Computed values

At the RPBE on r2SCAN geometries level, Cr replacing Ni (CrNi) in nickel monoaluminide (Pm-3m, no. 221) shows a Cr magnetic moment of 2.62 μB. At the PBEsol on r2SCAN geometries level, Cr on W's site in W2N (I41/amd) shows a Cr magnetic moment of 1.60 μB. At the PBEsol on r2SCAN geometries level, Cr migration by the vacancy mechanism in Ta2N (P-31m) (on Ta's site, paired with a vacancy of Ta) shows a Cr magnetic moment in the lowest-energy configuration of 0.91 μB.